formula  space group  functional  electron mass (in the ab plane) [m_e]  electron mass (along c) [m_e]
KGdSe<sub>2</sub>  No. 166  r2SCAN+rVV10  0.68  0.80